DFT results

r2SCAN run on amorphous-phase InGaZnO₄, Ga atom (bonded to 4 O; 3.11 Å from the defect) at an O vacancy (charge +2; the missing O was bonded to 2 Ga and 1 Zn; nearest metals Ga at 2.3 Å, Zn at 2.4 Å, Ga at 2.4 Å, Ga at 3.1 Å and In at 3.5 Å) (remark: not checked against measurements; a learned potential made the glass; without the cell's charged background, about 0.2 eV higher per unit of positive charge; with the core hole its sign may differ) finished: initial-state gallium 1s core-electron binding energy minus its mean value in the film without defects = 0.07 eV, change in the atom's initial-state Ga 1s binding energy on introducing the defect = 0.09 eV
r2SCAN run on amorphous In-Ga-Zn oxide (In:Ga:Zn = 1:4:1), Ga atom (bonded to 4 O; 3.22 Å from the defect) at an O vacancy holding one H (charge -1; as H on metal; the missing O was bonded to 1 In and 2 Ga; nearest metals Ga at 1.7 Å, In at 1.8 Å, Ga at 2.3 Å, Ga at 3.2 Å and Ga at 3.3 Å) (remark: not checked against measurements; a learned potential made the glass; metals trap two of the electrons, and in HSE06 such forms are almost never as stable as charge +1; without the cell's charged background, about 0.2 eV higher per unit of positive charge; with the core hole its sign may differ) finished: initial-state gallium 1s core-electron binding energy minus its mean value in the film without defects = 0.12 eV, change in the atom's initial-state Ga 1s binding energy on introducing the defect = 0.13 eV
r2SCAN run on amorphous In-Ga oxide (In:Ga = 1:1), Ga atom (bonded to 6 O; 3.75 Å from the defect) at an O vacancy holding one H (charge +1; as H on metal; the missing O was bonded to 3 In and 1 Ga; nearest metals Ga at 1.8 Å, In at 2.3 Å, In at 2.4 Å, Ga at 3.2 Å and In at 3.3 Å) (remark: not checked against measurements; a learned potential made the glass; without the cell's charged background, about 0.2 eV higher per unit of positive charge; with the core hole its sign may differ) finished: initial-state gallium 1s core-electron binding energy minus its mean value in the film without defects = 0.13 eV, change in the atom's initial-state Ga 1s binding energy on introducing the defect = 0.00 eV
r2SCAN run on gallium zinc oxide (amorphous, 1 Ga per 1 Zn), Ga atom (bonded to 4 O; 3.26 Å from the defect) at interstitial H (charge -1; as a hydroxyl; nearest metals Ga at 2.4 Å, Zn at 2.4 Å, Ga at 2.7 Å, Ga at 2.8 Å and Ga at 2.8 Å) (remark: not checked against measurements; a learned potential made the glass; metals trap two of the electrons, and in HSE06 such forms are almost never as stable as charge +1; includes a lasting rearrangement of the glass; without the cell's charged background, about 0.2 eV higher per unit of positive charge; with the core hole its sign may differ) finished: initial-state gallium 1s core-electron binding energy minus its mean value in the film without defects = 0.09 eV, change in the atom's initial-state Ga 1s binding energy on introducing the defect = -0.03 eV
r2SCAN run on amorphous In-Ga-Zn oxide (In:Ga:Zn = 1:3:2), Ga atom (bonded to 5 O; 2.55 Å from the defect) at interstitial H (charge -1; as a hydroxyl; nearest metals Zn at 2.4 Å, Zn at 2.5 Å, Ga at 2.5 Å, Zn at 2.8 Å and In at 3.1 Å) (remark: not checked against measurements; a learned potential made the glass; metals trap two of the electrons, and in HSE06 such forms are almost never as stable as charge +1; includes a lasting rearrangement of the glass; without the cell's charged background, about 0.2 eV higher per unit of positive charge; with the core hole its sign may differ) finished: initial-state gallium 1s core-electron binding energy minus its mean value in the film without defects = -0.13 eV, change in the atom's initial-state Ga 1s binding energy on introducing the defect = -0.23 eV
r2SCAN run on In-Ga-Zn oxide (amorphous, 2:2:1 metal atomic ratio), Ga atom (bonded to 4 O; 3.51 Å from the defect) at interstitial H (charge -1; as H on metal; nearest metals In at 1.7 Å, In at 3.1 Å, In at 3.2 Å, Ga at 3.4 Å and Ga at 3.5 Å) (remark: not checked against measurements; a learned potential made the glass; usually not the lowest form at this charge; includes a lasting rearrangement of the glass; without the cell's charged background, about 0.2 eV higher per unit of positive charge; with the core hole its sign may differ) finished: initial-state gallium 1s core-electron binding energy minus its mean value in the film without defects = 0.00 eV, change in the atom's initial-state Ga 1s binding energy on introducing the defect = -0.03 eV
r2SCAN run on gallium zinc oxide (amorphous, 2 Ga per 1 Zn), Ga atom (bonded to 4 O; 2.91 Å from the defect) at an O vacancy holding one H (charge -1; as H on metal; the missing O was bonded to 2 Ga and 2 Zn; nearest metals Ga at 1.1 Å, Ga at 1.7 Å, Zn at 2.5 Å, Ga at 3.2 Å and Zn at 3.4 Å) (remark: not checked against measurements; a learned potential made the glass; metals trap two of the electrons, and in HSE06 such forms are almost never as stable as charge +1; includes a lasting rearrangement of the glass; without the cell's charged background, about 0.2 eV higher per unit of positive charge; with the core hole its sign may differ) finished: initial-state gallium 1s core-electron binding energy minus its mean value in the film without defects = 0.14 eV, change in the atom's initial-state Ga 1s binding energy on introducing the defect = -0.11 eV
r2SCAN run on amorphous-phase Ga₂O₃, Ga atom (neighbours O at 1.77, 1.86 and 1.92 Å; H at 1.56 Å; nearest metal Ga at 2.94 Å; 1.56 Å from the defect) at an O vacancy holding two H (charge 0; as two H on metals; the missing O was bonded to 4 Ga; nearest metals Ga at 1.8 Å, Ga at 2.1 Å, Ga at 2.2 Å, Ga at 2.3 Å and Ga at 3.2 Å) (remark: not checked against measurements; a learned potential made the glass; with the core hole its sign may differ) finished: initial-state gallium 1s core-electron binding energy minus its mean value in the film without defects = 0.04 eV, change in the atom's initial-state Ga 1s binding energy on introducing the defect = 0.12 eV